First-principles data

reaction Cu(hfac)(vtms)* → Cu(hfac)* + vtms* on Al-terminated θ-CuAl2(001) precovered with 1.6 hfac per nm², 1.83 nm² cell, hfac: hexafluoroacetylacetonate, vtms: vinyltrimethylsilane, SiC5H12
functional: harmonic transition-state theory on rev-vdW-DF2
remark: this method missed its lab check on clean surfaces' barriers; the surface itself rearranges; the layer rearranges into a higher form than its reference, and a lower one may exist; may be too fast, as any rise to the separated fragments isn't counted; further bonds break past the saddle
log10 kf(200 °C) in s⁻¹: 3.4
log10 kf(300 °C) in s⁻¹: 5.3
log10 kf(400 °C) in s⁻¹: 6.6
log₁₀ of the reaction probability per gas-surface collision at 300 °C, without blocking by the layer: 0.0

the reaction (CH3)2NNH2* → N(CH3)2* + NH2* on Ru(0001) precovered with 1.3 PhEt per nm², 1.59 nm² cell, PhEt: ethylbenzene
functional: harmonic transition-state theory on r2SCAN+rVV10//rev-vdW-DF2
remark: the same calculation in rev-vdW-DF2 missed its lab check on clean surfaces' barriers; may be too fast, as any rise to the separated fragments isn't counted
log10 kf(200 °C) in s⁻¹: 9.4
log10 kf(300 °C) in s⁻¹: 10.1
log10 kf(400 °C) in s⁻¹: 10.6

H-transfer step from adsorbed NHNH to the Ir(100) surface, NHNH* → NHN* + H*
functional: harmonic transition-state theory on RPBE//rev-vdW-DF2
log10 kf(200 °C) in s⁻¹: 2.9
log10 kf(300 °C) in s⁻¹: 4.8
log10 kf(400 °C) in s⁻¹: 6.1
log10 of the site-normalized backward rate constant in s⁻¹ at unit coverages, 300 °C: 4.2
log10 of the reaction probability per gas-surface collision at 300 °C: 0.0

SiH3CH3* → SiH2CH3* + H* step on Si-terminated CoSi2(111) at an N,N'-diisopropylacetamidinate (iPr-amd) precoverage of 1.3 nm⁻², 1.49 nm² cell, iPr-amd: N,N'-diisopropylacetamidinate
functional: harmonic transition-state theory on optB88-vdW//rev-vdW-DF2
remark: the same calculation in rev-vdW-DF2 missed its lab check on clean surfaces' barriers
log10 kf(200 °C) in s⁻¹: 2.6
log10 kf(300 °C) in s⁻¹: 4.0
log10 kf(400 °C) in s⁻¹: 5.1
log10 of the site-normalized backward rate constant in s⁻¹ at unit coverages, 300 °C: 1.5
log₁₀ of the reaction probability per gas-surface collision at 300 °C, without blocking by the layer: -7.5